amorphous HfO2 with 6.7 OH per nm², reaction O-H* + InCp → O-In* + CpH (InCp = (cyclopentadienyl)indium) at a full inhibitor layer of (dimethylamino)trimethylsilane (bound by SiMe3(NMe2) + H* → SiC3H9* + C2H7N; 2.5 per nm²), 1.19 nm² cell / rev-vdW-DF2//r²SCAN+rVV10 (remark: not checked against measurements; one patch of a glass that a learned potential made) / transition-state energy (relative to the separated reactants) 0.64 eV / activation barrier (from the adsorbed state) 1.18 eV / shift of the transition-state energy by the inhibitor (inhibited less uninhibited surface, each at its best site) 0.65 eV / reaction energy (from the separated reactants to the adsorbed products) -0.25 eV / reaction energy (from the separated reactants to the separated products) 0.15 eV